Computed values

Task: estimate the HSE06-D3(BJ)//r2SCAN+rVV10 result for the etch step (*Si)SiF3 + F2(g) → *SiF + SiF4(g) (F2 breaking the last Si-Si back bond; once the site has reacted with 2 F2) on F-terminated Si(110) (one F per surface Si atom) (computational cell spanning 1.25 nm² in the surface plane) (remark: its k-points omit Γ, so the gap may be too wide; may include the relief of strain in an etched pit).
Answer: calculated post-step slab gap (thin slab, incl. surface states, free of gaseous products) 2.45 eV, vacuum-referenced energy of the slab's highest occupied state after reaction and desorption of any volatile product -7.44 eV and slab LUMO energy vs. vacuum after reaction, with any gas-phase product removed -4.99 eV

Q: What does r2SCAN+rVV10 give for the etch step (*O)2SiF2 + H(g) → (*O)SiHF2 + *O• (H• breaking the Si-O back bond, from the Si side; once the site has reacted with 1 HF) on amorphous SiO2 with 4.1 OH per nm² (at a site with one Si that starts bonded to F at 1.57, F at 1.58, O at 1.60 and O at 1.61 Å, whose 1.61 Å bond breaks, 1.45 nm² cell) (remark: one patch of a glass that a learned potential made; one site of one small amorphous model; the surface is metastable, as it has a lower form)?
A: The calculated E_gap (thin slab, incl. surface states, before reaction) is 6.33 eV.

Task: estimate the r2SCAN+rVV10 result for the reaction BH2* + H* → BH* + H2(g) (elimination from an adsorbed fragment; the group's H leaves with the other site's H) at two bonded surface atoms (Ge-BH2 and Ge-H) on otherwise hydrogen-terminated Si(110) surface (calculated in a cell of 1.25 square nanometers) (remark: its k-points omit Γ, so the gap may be too wide).
Answer: calculated energy gap of the unreacted thin slab including surface states 1.88 eV and calculated E_LUMO − E_HOMO of the thin slab after the step (surface states counted, any volatile product removed) 1.65 eV

Q: What does HSE06-D3(BJ)//r2SCAN+rVV10 give for the etch step (*Ge)(*GeH)Ge(OH)2 + H2O(g) → (*GeH)Ge(OH)3 + *GeH (H2O breaking the Ge-Ge back bond; once the site has reacted with 1 H2O) on H-terminated Ge(110) (one H per surface Ge atom) (computational cell spanning 1.36 nm² in the surface plane) (remark: its k-points omit Γ, so the gap may be too wide)?
A: The calculated E_gap (thin slab, incl. surface states, before reaction) is 2.39 eV, the slab HOMO energy vs. vacuum before the reaction step is -5.19 eV, the LUMO level of the slab before the etch step (E_vac = 0) is -2.81 eV and the calculated post-reaction thin-slab bandgap (products adsorbed, surface states included) is 2.45 eV.